crystal  symmetry  system  functional  IP [eV]
AgZn₂GaS₄  -  (100)-oriented film, ~11 Å thick ({110} of the parent tetragonal lattice)  DFT-PBEsol  6.14
ordered Cs₀.₅Rb₀.₅BiS₂(100)  C2  19.6 Å slab  DFT-PBEsol  4.74
ordered AlP₀.₂₅As₀.₂₅Sb₀.₅(112̄0)  P3m1  4.1 Å slab  DFT-PBEsol  5.52
YSiTe3  P-31m  sheet, 1 layer  LDA+SOC  5.57
ordered GaP₀.₅As₀.₅  -  (010)-oriented film, ~14 Å thick ({11-20} of the parent hexagonal lattice)  PBEsol+D3  4.85
SrTiF₆(112̄0)  R3̄m  3.6 Å slab  DFT-PBEsol  9.16
YGaSe₂(112̄0)  R3̄m  10.1 Å slab  WC  3.81
CaAlSiH  P3m1  (11-20) surface, 8.2 Å film  r²SCAN+rVV10  4.35